Within LAK with a full core hole on r2SCAN geometries, an O atom (neighbours Ga at 1.84 Å (which has 4 O), Ga at 2.06 Å (5 O), In at 2.08 Å (4 O)) in amorphous In-Ga-Zn-O (In:Ga:Zn = 2:3:1) (quenched, defect-free, sample ID 7, 1 eV broadening applied, energy calibrant: measured ZnO peak) (remark: not checked against measurements; a learned potential made the glass) is found to have an O K-edge XAS peak cross-section (1st of 3 peaks) of 0.91 Mb, an O K-edge absorption cross section at the 2nd of 3 peaks of 0.88 Mb and an O K-edge XAS peak height (absolute cross section, 3rd of 3 peaks) of 0.50 Mb.
An O atom (neighbours Ga at 1.81 Å (which has 4 O), Zn at 2.00 Å (4 O), In at 2.11 Å (5 O)) in amorphous In-Ga-Zn oxide (In:Ga:Zn = 2:1:2) (defect-free, quenched sample 6, 1 eV broadening, energy scale calibrated to ZnO's measured peak) was studied in r2SCAN with half a core hole (remark: not checked against measurements; a learned potential made the glass), where its O K-edge XAS peak cross-section (1st of 3 peaks) equals 0.92 Mb, its O K-edge absorption cross section at the 2nd of 3 peaks equals 1.52 Mb and its O K-edge XAS peak height (absolute cross section, 3rd of 3 peaks) equals 0.41 Mb.
An O atom (neighbours Zn at 1.98 Å (which has 4 O), In at 2.10 Å (4 O), Zn at 2.11 Å (4 O), In at 2.17 Å (5 O); 2.49 Å from the defect) at an O vacancy (charge +2; the missing O was bonded to 1 In, 1 Ga and 1 Zn; nearest metals Ga at 2.1 Å, In at 2.5 Å, Zn at 2.5 Å, In at 3.3 Å and Ga at 3.4 Å) in amorphous InGaZnO4 of low density (4.75 g/cm³) (1 eV broadening, energy scale calibrated to ZnO's measured peak) was studied in r2SCAN with half a core hole (remark: not checked against measurements; a learned potential made the glass), where its O K-edge XAS peak cross-section (1st of 3 peaks) equals 1.22 Mb, its O K-edge absorption cross section at the 2nd of 3 peaks equals 0.83 Mb and its O K-edge XAS peak height (absolute cross section, 3rd of 3 peaks) equals 0.56 Mb.
An O atom (neighbours Ga at 1.91 Å (which has 4 O), In at 2.16 Å (6 O), In at 2.19 Å (6 O), In at 2.30 Å (6 O)) in amorphous In-Ga-Zn-O (In:Ga:Zn = 2:1:3) (quenched, defect-free, sample ID 6, 1 eV broadening applied, energy calibrant: measured ZnO peak) was studied in LAK with a full core hole on r2SCAN geometries (remark: not checked against measurements; a learned potential made the glass), where its O K-edge XAS peak cross-section (1st of 2 peaks) equals 0.82 Mb and its O K-edge absorption cross section at the 2nd of 2 peaks equals 0.96 Mb.
An O atom (neighbours In at 2.04 Å (which has 4 O), In at 2.12 Å (5 O), In at 2.15 Å (5 O); 2.58 Å from the defect) at an O vacancy (charge +2; the missing O was bonded to 3 In; nearest metals In at 2.4 Å, In at 2.5 Å, In at 3.0 Å, Zn at 3.1 Å and In at 3.2 Å) in amorphous In-Ga-Zn-O (In:Ga:Zn = 3:1:1) (1 eV broadening applied, energy calibrant: measured ZnO peak) was studied in r2SCAN with a full core hole (remark: not checked against measurements; a learned potential made the glass), where its O K-edge XAS peak cross-section (1st of 2 peaks) equals 1.21 Mb and its O K-edge absorption cross section at the 2nd of 2 peaks equals 0.73 Mb.
Within r2SCAN with a full core hole, an O atom (neighbours Ga at 1.93 Å (which has 4 O), Zn at 1.97 Å (4 O), In at 2.24 Å (5 O), In at 2.25 Å (4 O); 2.79 Å from the defect) at an O vacancy (charge 0; the missing O was bonded to 1 In and 2 Ga; nearest metals In at 1.1 Å, Ga at 1.5 Å, Ga at 3.2 Å, Ga at 3.3 Å and Ga at 3.4 Å) in amorphous In-Ga-Zn-O (In:Ga:Zn = 1:4:1) (1 eV broadening applied, energy calibrant: measured ZnO peak) (remark: not checked against measurements; a learned potential made the glass; includes a lasting rearrangement of the glass) is found to have an O K-edge XAS peak cross-section (1st of 4 peaks) of 0.95 Mb, an O K-edge absorption cross section at the 2nd of 4 peaks of 0.79 Mb, an O K-edge XAS peak height (absolute cross section, 3rd of 4 peaks) of 1.04 Mb and a σ_peak (O K-edge, peak 4 of 4) of 0.52 Mb.
Within r2SCAN with half a core hole, an O atom (neighbours Zn at 1.89 Å (which has 3 O), Zn at 1.98 Å (4 O), Zn at 2.08 Å (4 O), Zn at 2.12 Å (4 O)) in amorphous oxide of Ga and Zn in the atomic ratio 1:2 (quenched, defect-free, sample ID 4, 1 eV broadening applied, energy calibrant: measured ZnO peak) (remark: not checked against measurements; a learned potential made the glass) is found to have an O K-edge XAS peak cross-section (1st of 4 peaks) of 1.11 Mb, an O K-edge absorption cross section at the 2nd of 4 peaks of 0.95 Mb, an O K-edge XAS peak height (absolute cross section, 3rd of 4 peaks) of 0.66 Mb and a σ_peak (O K-edge, peak 4 of 4) of 0.57 Mb.
The mean spectrum of 8 random O atoms in amorphous oxide of Ga and Zn in the atomic ratio 2:1 (quenched, defect-free, sample ID 8, 1 eV broadening applied, energy calibrant: measured ZnO peak) was studied in r2SCAN with half a core hole (remark: not checked against measurements; a learned potential made the glass), where its O K-edge XAS peak cross-section (1st of 2 peaks) equals 1.07 Mb and its O K-edge absorption cross section at the 2nd of 2 peaks equals 1.04 Mb.
Within r2SCAN with half a core hole, an O atom (neighbours Ga at 1.81 Å (which has 4 O), Zn at 1.87 Å (3 O), In at 2.08 Å (5 O); 2.71 Å from the defect) at an O vacancy (charge 0; the missing O was bonded to 1 In, 1 Ga and 1 Zn; nearest metals Ga at 1.7 Å, In at 1.8 Å, Zn at 1.9 Å, Ga at 3.7 Å and In at 4.0 Å) in amorphous In-Ga-Zn-O (In:Ga:Zn = 1:2:1) (1 eV broadening applied, energy calibrant: measured ZnO peak) (remark: not checked against measurements; a learned potential made the glass) is found to have an O K-edge XAS peak cross-section (1st of 4 peaks) of 0.78 Mb, an O K-edge absorption cross section at the 2nd of 4 peaks of 0.83 Mb, an O K-edge XAS peak height (absolute cross section, 3rd of 4 peaks) of 0.97 Mb and a σ_peak (O K-edge, peak 4 of 4) of 0.56 Mb.
Within r2SCAN with a full core hole, an O atom (neighbours In at 2.04 Å (which has 6 O), In at 2.09 Å (6 O), In at 2.18 Å (5 O)) in amorphous oxide of In and Ga in the atomic ratio 2:1 (quenched structure 6 without defects, reorganized into a lower-energy form, spectrum broadened by 1 eV, energy scale aligned using the measured ZnO peak) (remark: not checked against measurements; a learned potential made the glass) is found to have an O K-edge XAS peak cross-section (1st of 2 peaks) of 1.21 Mb and an O K-edge absorption cross section at the 2nd of 2 peaks of 0.71 Mb.
An O atom (of a hydroxyl; neighbours Ga at 2.07 Å (which has 5 O), In at 2.12 Å (4 O); H at 0.979 Å; 0.98 Å from the defect) at interstitial H (charge +1; as a hydroxyl; nearest metals Ga at 2.5 Å, In at 2.6 Å, In at 2.7 Å, Ga at 2.9 Å and Zn at 3.0 Å) in amorphous In-Ga-Zn oxide (In:Ga:Zn = 1:1:2) (1 eV broadening, energy scale calibrated to ZnO's measured peak) was studied in r2SCAN with a full core hole (remark: not checked against measurements; a learned potential made the glass), where its O K-edge XAS peak cross-section (1st of 2 peaks) equals 1.35 Mb and its O K-edge absorption cross section at the 2nd of 2 peaks equals 0.86 Mb.
An O atom (neighbours Zn at 2.01 Å (which has 5 O), In at 2.10 Å (6 O), In at 2.10 Å (5 O), In at 2.27 Å (6 O)) in amorphous In-Ga-Zn-O (In:Ga:Zn = 5:1:3) (quenched, defect-free, sample ID 6, 1 eV broadening applied, energy calibrant: measured ZnO peak) was studied in LAK with a full core hole on r2SCAN geometries (remark: not checked against measurements; a learned potential made the glass), where its O K-edge XAS peak cross-section (1st of 4 peaks) equals 0.72 Mb, its O K-edge absorption cross section at the 2nd of 4 peaks equals 0.92 Mb, its O K-edge XAS peak height (absolute cross section, 3rd of 4 peaks) equals 0.71 Mb and its σ_peak (O K-edge, peak 4 of 4) equals 0.50 Mb.